Simulation summary

formula	symmetry	theory	net spin moment [μ_B/atom]
CsCaCl3F18	P3	DFT-r2SCAN	0.00
monoclinic IrO(NO3)2	No. 15	r²SCAN+rVV10	0.00
Mg2VO3	Fddd	DFT-HSE06	0.00
rhombohedral MgTcO3	No. 161	DFT-r2SCAN	0.00